First-principles data

Task: estimate the G0W0@ωB97X-D3(BJ)//ωB97X-D3(BJ) result for gaseous Si(CF3)Cl (name: chloro(trifluoromethyl)silicon).
Answer: binding energy of occupied level 7 (counted from the highest, with levels of like energy grouped) 16.6 eV, binding energy of occupied level 8 (counted from the highest, with levels of like energy grouped) 16.8 eV, binding energy of occupied level 9 (counted from the highest, with levels of like energy grouped) 20.0 eV and binding energy of occupied level 10 (counted from the highest, with levels of like energy grouped) 20.0 eV

Task: estimate the G0W0@ωB97X-D3(BJ)//ωB97X-D3(BJ) result for gaseous V(SiMe3)Cl3 (name: trichloro(trimethylsilyl)vanadium) (remark: not checked against measurements).
Answer: binding energy of occupied level 7 (counted from the highest, with levels of like energy grouped) 12.2 eV, binding energy of occupied level 8 (counted from the highest, with levels of like energy grouped) 12.3 eV, binding energy of occupied level 9 (counted from the highest, with levels of like energy grouped) 12.9 eV, binding energy of occupied level 10 (counted from the highest, with levels of like energy grouped) 13.6 eV, binding energy of occupied level 11 (counted from the highest, with levels of like energy grouped) 13.7 eV and binding energy of occupied level 12 (counted from the highest, with levels of like energy grouped) 14.0 eV